{"formula": "reaction Al(CH3CH(CH2)CH3)(iPr-amd)* → Al(iPr-amd)* + CH3CH(CH2)CH3* on Al-terminated Ni2Al3(10-11)", "case": "iPr-amd: N,N'-diisopropylacetamidinate", "xc": "optB88-vdW//rev-vdW-DF2", "remark": "this method puts whole depositions too far uphill", "energy of reaction with all species adsorbed separately [eV]": 0.32}
{"formula": "reaction hfac* → CHC(CF3)O* + CF3CO* on Ir(100)", "case": "hfac: hexafluoroacetylacetonate", "xc": "optB88-vdW//rev-vdW-DF2", "remark": "not checked against measurements", "energy of reaction with all species adsorbed separately [eV]": -0.58}
{"formula": "H transfer from adsorbed SiH2I2 to the Si/Ti-terminated C54-TiSi2(131) surface (unit cell with a < b < c) to give SiHI2* and H*", "xc": "rev-vdW-DF2", "remark": "not checked against measurements; an adsorbate has partly split", "energy of reaction with all species adsorbed separately [eV]": -0.53}
{"formula": "the reaction SiHBr2* → SiBr2* + H* on Si-terminated HfSi(210) (axes b < c < a)", "xc": "r²SCAN+rVV10//rev-vdW-DF2", "remark": "not checked against measurements", "energy of reaction with all species adsorbed separately [eV]": 0.21}
{"formula": "the reaction SiH3Cl* → SiH3* + Cl* on Co/Si-terminated CoSi(100) precovered with 1.9 (Cp) per nm²", "case": "1.56 nm² cell", "xc": "optB88-vdW//rev-vdW-DF2", "remark": "not checked against measurements; it may split as it lands", "energy of reaction with all species adsorbed separately [eV]": -0.04}
{"formula": "the reaction AlH(CH3)* → AlH* + CH3* on Al/Cu-terminated η2-CuAl(001) (axes b < c < a)", "xc": "rev-vdW-DF2", "remark": "this method puts whole depositions too far uphill", "energy of reaction with all species adsorbed separately [eV]": 0.01}
{"formula": "the reaction Al(C2H5)2Cl* → Al(C2H5)Cl* + C2H5* on Al-terminated D023-ZrAl3(110)", "xc": "rev-vdW-DF2", "remark": "this method puts whole depositions too far uphill", "energy of reaction with all species adsorbed separately [eV]": -0.06}
{"formula": "low-cristobalite SiO2(101) carrying 4.9 single (Q³) SiOH groups per 100 Å²", "case": "reaction O-Sc(C5H5)2* + H2O → O-Sc(C5H5)(OH)* + CpH (co-reactant's ligand exchange; following O-H* + ScCp3 → O-Sc(C5H5)2* + CpH; the grafted Sc is bonded to one O and one OH of the surface), simulation cell of area 1.63 nm²", "xc": "rev-vdW-DF2//r²SCAN+rVV10", "remark": "not checked against measurements", "reaction energy from separated reactants to separated products [eV]": 0.27, "energy of reaction ΔE_r at the most favourable site studied (reactants and products both separated) [eV]": -0.49, "ΔE_rxn from separated reactants to products still adsorbed on the surface [eV]": -0.51, "desorption energy E_des of the gaseous product [eV]": 0.78}
{"formula": "dissociation of adsorbed CH3CHC into adsorbed CH2CHC and H on Mo/Si-terminated tetragonal MoSi2(110)", "xc": "r²SCAN+rVV10//rev-vdW-DF2", "remark": "not checked against measurements", "energy of reaction with all species adsorbed separately [eV]": 0.18}
{"formula": "decomposition of surface-bound CH3CH2OH to surface-bound CH2CH2OH and H on Mo(110) with 5.3 coadsorbed I atoms per nm²", "case": "A = 1.12 nm²", "xc": "optB88-vdW//rev-vdW-DF2", "remark": "not checked against measurements; the layer rearranges into a higher form than its reference, and a lower one may exist", "energy of reaction with all species adsorbed separately [eV]": 0.25}
{"formula": "the reaction SiBrCl* → SiBr* + Cl* on Si-terminated ZrSi2(021) (axes c < a < b)", "xc": "optB88-vdW//rev-vdW-DF2", "remark": "not checked against measurements", "energy of reaction with all species adsorbed separately [eV]": -0.79}
{"formula": "pristine (110) facet of rutile-phase SnO2", "case": "etch step SF4(g) → F (on 1 Sn) + SF3 (on 1 O) (SF4 breaking its S-F bond), in-plane cell area of 1.29 nm²", "xc": "RPBE//r²SCAN+rVV10", "remark": "not checked against measurements; sensitive to the slab's thickness", "product energy relative to the separated reactants [eV]": -0.91}